{"formula": "HfZrO4", "sg": "P2_1", "case": "interstitial palladium, ordered alloy", "xc": "DD-RSH-CAM", "remark": "the guest may have taken a host atom's site", "distance from the Pd atom to its nearest neighbour, O (charge -2) [Å]": 2.39}